Task: estimate the PBE0-D3(BJ) result for the gas-phase reaction IrCp(CO)(N2) → IrCp(N2) + CO.
Answer: Ir-C bond distance to the departing ligand in the reactant complex 1.835 Å, total Wiberg-Mayer bond index to the leaving ligand 1.19, relaxed bond force constant k$_{relaxed}$ for the bond that dissociates 442 N/m, q$_{Bader}$(leaving ligand) in the reactant -0.21 e and ΔE$_{elec}$ for dissociation into unrelaxed fragments 314 kJ/mol

Task: estimate the PBE0-D3(BJ) result for the gas-phase reaction Ir(EtCp)(CO)2 → Ir(EtCp)(CO) + CO.
Answer: Ir-C bond distance to the departing ligand in the reactant complex 1.843 Å, total Wiberg-Mayer bond index to the leaving ligand 1.13, relaxed bond force constant k$_{relaxed}$ for the bond that dissociates 441 N/m, q$_{Bader}$(leaving ligand) in the reactant -0.19 e and ΔE$_{elec}$ for dissociation into unrelaxed fragments 325 kJ/mol